Task: estimate the HISS result for MAX-phase AlNTi₂ (uniaxial [11̄00] strain of +2%).
Answer: volume per atom 12.9 A^3/atom

Q: What does r2SCAN meta-GGA give for tetragonal AsLuO₈VY [I4̄m2]?
A: The volume per atom is 12.9 A^3/atom.

Task: estimate the HSE06 hybrid DFT result for HfZr3C2N2 [Pmmm] (on the lattice of HfTi3C2N2).
Answer: calculated bandgap 0.00 eV

Q: What does HSE06 hybrid DFT give for rhombohedral Al₃As₄Ga₂P [R3m]?
A: The calculated bandgap is 1.83 eV.

Q: What does r2SCAN meta-GGA give for orthorhombic GaMoNi [Imma]?
A: The volume per atom is 12.9 A^3/atom.

Task: estimate the r2SCAN meta-GGA result for triclinic AlCaGa₃O₇ [P1].
Answer: mean bond length at the Al site for 4-fold coordination 1.767 angstrom

Task: estimate the DFT-LDA result for tetragonal Au₄HfMg₂Zr [P4/mmm].
Answer: average DOS within approximately ±0.2 eV of the Fermi level 0.477 states/eV per atom

Q: What does DFT-LDA give for trigonal BSc₂ [P3̄m1]?
A: The average DOS within approximately ±0.2 eV of the Fermi level is 1.230 states/eV per atom and the average vF is 1.942 10⁵ m/s.

Q: What does r2SCAN meta-GGA give for rhombohedral AuCaZn₂ [R3m]?
A: The room-temperature resistivity is 27.0 micro-ohm cm.

Task: estimate the WC result for monoclinic zinc metaborate [C2/c] (remark: doubtful: it includes the strain energy of another functional's geometry).
Answer: formation enthalpy -2.17 eV per atom

Task: estimate the r2SCAN meta-GGA result for rhombohedral CsLuSTe [R3m] (fixed CsLaSTe cell).
Answer: static dielectric constant 19.7

Q: What does r²SCAN+D3(BJ)-ATM give for tetragonal FrO₄Rb₂Ta [I4̄2m] ((001) plane strained biaxially by -2%) (remark: without LO-TO splitting)?
A: The highest-frequency Γ mode without LO–TO splitting is 839 1/cm.

Q: What does r2SCAN meta-GGA give for orthorhombic IrMoPtW [Pmmm]?
A: The volume per atom is 15.0 A^3/atom.

Task: estimate the DFT (PBEsol) result for trigonal MgPb₂S₃ [P3̄m1].
Answer: c13 49.74 GPa, c33 104.8 GPa, c44 45.85 GPa, ν (Hill average) 0.285, longitudinal sound speed in the polycrystalline material 4.105 km/s and transverse elastic wave velocity in the polycrystal 2.250 km/s

Q: What does HSE06 hybrid DFT give for tetragonal CaIr₂Zr₂ [I4/mmm] ((001) plane strained biaxially by -3%) (remark: without LO-TO splitting)?
A: The highest-frequency Γ mode without LO–TO splitting is 257 1/cm.

Q: What does r2SCAN meta-GGA give for tetragonal Cs₂I₄Se [I4/mmm] (fixed Cs₂TeI₄ cell) (remark: without LO-TO splitting)?
A: The highest-frequency Γ mode without LO–TO splitting is 136 1/cm.

Task: estimate the AM05 result for monoclinic AsIn₃S₃ [Cm] (uniaxial [001] strain of +4.5%, laterally clamped).
Answer: calculated bandgap 0.00 eV

Q: What does PET-MAD-S 1.6+D3(BJ) (machine-learned potential) give for monoclinic Cs₂F₂H₄K₃Na [C2]?
A: The formation enthalpy is -1.14 eV per atom.

Task: estimate the r2SCAN meta-GGA result for triclinic FLuMoO₄ [P1̄].
Answer: formation enthalpy -3.02 eV per atom

Task: estimate the HSE06 hybrid DFT result for tetragonal AuCuY₂ [P4/mmm].
Answer: frequency of the lowest Γ-point optical mode (negative values denote imaginary frequencies) 30.74 1/cm

Q: What does HSE06 hybrid DFT give for orthorhombic GaMgScZn [Pmmm]?
A: The average DOS within approximately ±0.2 eV of the Fermi level is 0.281 states/eV per atom and the average vF is 8.615 10⁵ m/s.

Task: estimate the MACE-MPA-0 (machine-learned potential) result for LuZnPO [R-3m] (-2.4% uniaxial strain along [1-100], other dimensions held).
Answer: strain energy 5.719 meV per atom and uniaxial stress σ (positive in tension) -4.894 GPa

Task: estimate the HISS result for tetragonal BaN₂Se₄SrTa₂ [I4mm].
Answer: calculated bandgap 1.03 eV

Q: What does DFT-LDA give for Mg4P2O [I4/mmm]?
A: The volume per atom is 15.0 A^3/atom.